Computed values

Crystal; Space group; Case; Method; Remark; ⁹¹Zr principal hyperfine coupling constant of smallest magnitude [MHz]; Intermediate-magnitude principal value of the ⁹¹Zr hyperfine tensor [MHz]; ⁹¹Zr hyperfine interaction tensor eigenvalue of greatest magnitude [MHz]
monoclinic ZrO2; P21/c; F on O's site next to Y on Zr's site, charge +1, spin 1/2, on the O site with 3 Zr at a mean 2.09 Å, about C1 symmetry, nucleus: Zr with 7 O at 2.05 to 2.28 Å, 2.18 Å from the atom with the most spin; HSE06 hybrid DFT; "the isotropic part is numerically unsure by about 3 MHz; the isotropic part lacks core polarization"; 9.42; 10.2; 11.5